| formula | symmetry | system | method | remark | result |
|---|---|---|---|---|---|
| As2Ga2InSb | #156 | Fe on the Ga site (next to 1 As and 3 Sb), substituted fraction x = 1/8 | LDA | doubtful | net magnetic moment of the simulation cell (spin only) 2.078 Bohr magnetons |
| gallium aluminum phosphide (Ga5AlP6) | #156 | neutral vacant P site (site 5 of 6), 36-atom supercell | PBE+D3(BJ) | doubtful: the moment doesn't fit the electron count, so bands are partly filled on this k-mesh | net magnetic moment of the simulation cell (spin only) 0.881 Bohr magnetons; highest spin magnetic moment among all atomic sites 0.050 Bohr magnetons |